{"compound": "gas-phase dissociative electron attachment e⁻ + SiMe → Si + CH3⁻", "method": "B2GP-PLYP-D3(BJ)//ωB97X-D3(BJ)", "remark": "not checked against measurements", "thermochemical threshold energy at 0 K [eV]": 2.94}